First-principles data

* an N dangling bond (backed by two Si) with added F near the interface of Si3N4 on the polar faces of GaN, 2.5 Å into the amorphous Si3N4 from interface 2, the N face, (000-1), of GaN against Si3N4: TASK (remark: one site in one model; a lower structure may be missing; the passivant doesn't stay bonded at the defect; the defect moves or rebonds away from this site; the same calculation in HSE06 missed its lab check) (+1/0) charge transition level above the VBM of GaN 1.95 eV
* an N vacancy with added H near the interface of SiO2 on the polar faces of GaN, 1.3 Å into the GaN from interface 1, the Ga face, (0001), of GaN against SiO2: TASK (remark: one site in one model; includes a wider rearrangement of the stack; its depth differs with its charge; the same calculation in HSE06 missed its lab check) (+2/0) charge transition level above the VBM of GaN 1.60 eV
* V_O + H near the Al2O3/GaN(0001) interface, depth 1.1 Å in a-Al2O3 from interface 2 with the N face (000-1) of GaN: HISS (remark: one site in one model; one charge is only metastable; the passivant doesn't stay bonded at the defect; the defect moves or rebonds away from this site; includes a wider rearrangement of the stack; its depth differs with its charge; the same calculation in HSE06 missed its lab check) (+3/+2) charge transition level above the VBM of GaN 4.34 eV
* a Ga vacancy near the interface of pseudomorphic Al0.25Ga0.75N on GaN(0001), 4.2 Å into the Al0.25Ga0.75N from interface 1, the Ga face, (0001), of GaN against Al0.25Ga0.75N, at a site bonded to 4 N: HISS (remark: one site in one model; the defect moves or rebonds away from this site; not converged with the cell's size; the same calculation in HSE06 missed its lab check) (+4/+3) charge transition level above the VBM of GaN 0.52 eV, (+3/0) charge transition level above the VBM of GaN 1.07 eV
* interstitial O near the interface of Al2SiO5 on GaN(0001), 0.0 Å into the amorphous Al2SiO5 from interface 2, the N face, (000-1), of GaN against Al2SiO5, bonded to 1 Al + 3 Ga at charge +2, bonded to 1 Ga + 2 Si at charge -2: TASK (remark: one site in one model; a metastable level in HSE06; includes a wider rearrangement of the stack; the defect moves or rebonds away from this site; its depth differs with its charge; the same calculation in HSE06 missed its lab check) (+2/+1) charge transition level above the VBM of GaN 2.52 eV
* V_N near the interface of coherently strained Al0.5Ga0.5N on GaN(0001), depth 3.6 Å in GaN, interface 2 = N-polar (000-1) GaN meeting Al0.5Ga0.5N, 4 Ga nearest neighbours: r²SCAN (remark: one site in one model; one charge is only metastable; the same calculation in HSE06 missed its lab check) (+3/+2) charge transition level above the VBM of GaN -0.05 eV, (+3/+1) charge transition level above the VBM of GaN -0.08 eV, (+2/+1) charge transition level above the VBM of GaN -0.11 eV, (+1/0) charge transition level above the VBM of GaN 2.44 eV, (0/-1) charge transition level above the VBM of GaN 2.60 eV
* interface-adjacent H interstitial in the HfO2/GaN(0001) heterostructure, 1.3 Å inside the amorphous HfO2 from interface 1, where it meets the Ga face (0001) of GaN, charge +1 geometry bonded to 1 O, charge -1 geometry bonded to 2 Hf: TASK (remark: one site in one model; includes a wider rearrangement of the stack; not converged with the cell's size; the same calculation in HSE06 missed its lab check) (+1/-1) charge transition level above the VBM of GaN 2.69 eV